[ωB97M-V//ωB97X-D3(BJ)] gas-phase dissociative electron attachment e⁻ + Ta(NtBu)(NEt2)3 → Ta(NEt2)3 + NtBu⁻ (remark: not checked against measurements): reaction threshold energy from thermochemistry at 0 K = 5.94 eV
[ωB97M-V//ωB97X-D3(BJ)] V(NH2)3 + O⁻ channel of DEA to gaseous VO(NH2)3 (remark: not checked against measurements; unsure, as CCSD(T) disagrees): reaction threshold energy from thermochemistry at 0 K = 4.43 eV
[CCSD(T)//ωB97X-D3(BJ)] gas-phase electron-impact dissociative ionization e + RuI2(CO)2 → RuI(CO)2⁺ + I + 2e (remark: not checked against measurements): reaction threshold energy from thermochemistry at 0 K = 10.39 eV
[B2GP-PLYP-D3(BJ)//ωB97X-D3(BJ)] gas-phase electron-impact dissociative ionization SiF3(NiPr2) + e⁻ → F⁺ + SiF2(NiPr2) + 2e⁻ (remark: not checked against measurements): reaction threshold energy from thermochemistry at 0 K = 24.32 eV
[PBE0-D3(BJ)//ωB97X-D3(BJ)] gas-phase electron-impact dissociative ionization e + WSCl4 → WSCl3⁺ + Cl + 2e (remark: not checked against measurements): reaction threshold energy from thermochemistry at 0 K = 10.62 eV
[B2GP-PLYP-D3(BJ)//ωB97X-D3(BJ)] gas-phase ion-pair formation e⁻ + Zr(OtBu) → Zr⁺ + OtBu⁻ + e⁻ (remark: not checked against measurements; spin-contaminated; an atom's spin-orbit lowering may be too small): reaction threshold energy from thermochemistry at 0 K = 9.70 eV
[r2SCAN-D4//ωB97X-D3(BJ)] the gas-phase ion-pair formation e⁻ + GeH2(iPr) → GeH(iPr)⁺ + H⁻ + e⁻ (remark: not checked against measurements): reaction threshold energy from thermochemistry at 0 K = 9.65 eV
[r2SCAN-D4//ωB97X-D3(BJ)] the gas-phase ion-pair formation e⁻ + SiFCl2 → SiFCl⁺ + Cl⁻ + e⁻ (remark: not checked against measurements): reaction threshold energy from thermochemistry at 0 K = 9.32 eV
[B2GP-PLYP-D3(BJ)//ωB97X-D3(BJ)] electron-induced dipolar dissociation of gaseous CoF2(OH) into F⁻ and CoF(OH)⁺ (remark: not checked against measurements): reaction threshold energy from thermochemistry at 0 K = 9.80 eV
[ωB97M-V//ωB97X-D3(BJ)] gas-phase dissociative electron attachment e⁻ + PdCp(NH2) → PdCp + NH2⁻ (remark: not checked against measurements; a structure keeps a stray imaginary mode): reaction threshold energy from thermochemistry at 0 K = 1.40 eV
[CCSD(T)//ωB97X-D3(BJ)] electron-induced dipolar dissociation of gaseous CO(OH)2 into O⁻ and C(OH)2⁺, parent molecule: carbonic acid (remark: not checked against measurements): reaction threshold energy from thermochemistry at 0 K = 14.33 eV
[PBE0-D3(BJ)//ωB97X-D3(BJ)] electron-induced dipolar dissociation of gaseous CF3CH2CH3 into H⁻ and CF3CH2CH2⁺, parent molecule: 1,1,1-trifluoropropane (remark: not checked against measurements): reaction threshold energy from thermochemistry at 0 K = 12.42 eV